DFT results

Calculations on interstitial O near the interface of amorphous HfO2 on amorphous SiO2 (2.2 Å into the amorphous SiO2 from interface 2, bonded to 1 O + 1 Si at charge 0, bonded to 1 Hf + 1 Si at charge -2) with HSE06 (remark: one site in one model; includes a wider rearrangement of the stack; the defect moves or rebonds away from this site; not converged with the cell's size; this method missed its lab check) yield an effective correlation energy U (charge -1) of -0.73 eV.

With r2SCAN, we obtain for C occupying one Si site near the interface between (1-100)-oriented 4H-SiC and its SiO2 overlayer (1.1 Å into the 4H-SiC from interface 1, at a site bonded to 3 C + 1 O) (remark: one site in one model; the same calculation in HSE06 missed its lab check) an effective correlation energy U (charge 0) of 3.38 eV and an effective correlation energy U (charge -1) of -0.01 eV.

Calculations on self-trapped holes (a peroxide at charge +2) in amorphous InGaZnO4 (cooled at 270 K/ps) (on atoms within a few Å of an O site at the top of the valence band, originally bonded to Ga at 1.86 Å, Zn at 1.93 Å, In at 2.09 Å) with HSE06 (relaxed in HSE06) (remark: a learned potential made the glass; not checked against measurements, and a related check on crystals missed; one site in one model) yield an effective correlation energy U of -0.43 eV.

With HSE06 (relaxed in HSE06), we obtain for a peroxy linkage formed by self-trapped holes (charge state +2) in an amorphous oxide of Ga and Zn in the atomic ratio 1:5 (arithmetic mean over sites at the VB maximum) (remark: a learned potential made the glass; not checked against measurements, and a related check on crystals missed) an effective correlation energy U of -0.64 eV.

Calculations on V_N near the SiO2/GaN(1-100) interface (interface 2, 6.2 Å into GaN, 4×Ga coordination) with TASK (remark: one site in one model; the same calculation in HSE06 missed its lab check) yield an effective correlation energy U (charge +2) of -0.15 eV, an effective correlation energy U (charge +1) of 2.73 eV and an effective correlation energy U (charge 0) of 0.12 eV.

Calculations on the N dopant at the O site of amorphous In-Ga-O with cation ratio In:Ga = 1:2 (first shell of the O site before the defect is introduced: Ga at 1.84 Å, In at 2.11 and 2.19 Å) with r2SCAN (remark: a learned potential made the glass; not checked against measurements, and a related check on crystals missed; a single hole may be bound too weakly; one site in one model; includes a lasting rearrangement of the glass) yield an effective correlation energy U of 0.08 eV.

Calculations on an O vacancy near the SiO2/Si0.5Ge0.5(001) interface, Si0.5Ge0.5 coherently strained to Si (0.7 Å from interface 2 in a-SiO2, coordinated by 2 Si) with r2SCAN (remark: one site in one model; the same calculation in HSE06 missed its lab check) yield an effective correlation energy U (charge +1) of -1.65 eV.

With TASK, we obtain for interstitial O atom in the vicinity of the a-HfO2/a-InGaZn4O7 interface (within amorphous HfO2, 1.2 Å off interface 1, attached to 2 O in charge state q = +2, to 2 Hf and 1 Zn in charge state q = -2) (remark: one site in one model; includes a wider rearrangement of the stack; the defect moves or rebonds away from this site; the same calculation in HSE06 missed its lab check) an effective correlation energy U (charge -1) of -0.06 eV.

With HISS, we obtain for a Si dangling bond (backed by three N) near the interface of SiO2 on Si3N4 (z = 2.0 Å into amorphous Si3N4, with z = 0 at interface 1) (remark: one site in one model; the same calculation in HSE06 missed its lab check) an effective correlation energy U (charge 0) of 1.90 eV.

With TASK, we obtain for an O vacancy near the interface of HfO2 on Si(001) (6.5 Å into the amorphous HfO2 from interface 1, the upper (001) face of Si against HfO2, at a site bonded to 3 Hf) (remark: one site in one model; a lower structure may be missing; the same calculation in HSE06 missed its lab check) an effective correlation energy U (charge +1) of 0.57 eV.

With r2SCAN, we obtain for interstitial H near the Si0.5Ge0.5/Si(001) heterointerface, Si0.5Ge0.5 coherent with the Si substrate (0.0 Å into the Si from interface 1, bonded to 1 Ge + 1 Si at charge +1, bonded to 1 Si at charge -1) (remark: one site in one model; the same calculation in HSE06 missed its lab check) an effective correlation energy U (charge 0) of -0.33 eV.

Calculations on an interstitial O2 in amorphous InGaZnO_x (In:Ga:Zn = 2:1:1) (at the edge of a void, where it stays an S = 1 O2 molecule at net charge 0, one O with no metal neighbor and the other attached to Zn at 2.49 Å) with HISS (remark: a learned potential made the glass; not checked against measurements, and a related check on crystals missed; one site in one model; includes a lasting rearrangement of the glass) yield an effective correlation energy U of 0.32 eV.

Calculations on O-vacancy defect near the interface of an amorphous HfO2 film on amorphous In3GaZn2O8 (d = 5.5 Å from interface 2 into a-In3GaZn2O8, first shell 1 Ga / 1 In / 1 Zn) with HISS (remark: one site in one model; a nearby site is lower; a lower state of another sort isn't counted; not converged with the cell's size; a lower structure may be missing; the same calculation in HSE06 missed its lab check) yield an effective correlation energy U (charge +1) of -0.60 eV.

Calculations on O interstitial in amorphous In-Ga-Zn-O (In:Ga:Zn = 1:1:4) (at a site where it rests at charge 0 as a peroxide ion, with O bonded to Zn at 1.94 Å, Zn at 2.02 Å, Zn at 2.26 Å, and O bonded to In at 2.11 Å, In at 2.19 Å) with HISS (remark: a learned potential made the glass; not checked against measurements, and a related check on crystals missed; a single hole may be bound too weakly; one site in one model) yield an effective correlation energy U of -2.47 eV.

Calculations on a Si dangling bond (two Si and one O back bonds) near the interface of Al-doped HfO2/SiO2/Si(001) (d = 0.5 Å into Si, interface 4: lower Si(001)/SiO2) with HSE06 (remark: one site in one model; this method failed its lab check) yield an effective correlation energy U (charge 0) of 0.85 eV.

Calculations on a substitutional nitrogen impurity (N_O) in amorphous In-Ga-Zn-O of composition In:Ga:Zn = 10:1:1 (site: O, original bonds: O–In 2.01 Å, O–In 2.12 Å, O–In 2.14 Å) with r2SCAN (remark: a learned potential made the glass; not checked against measurements, and a related check on crystals missed; a single hole may be bound too weakly; one site in one model) yield an effective correlation energy U of 0.41 eV.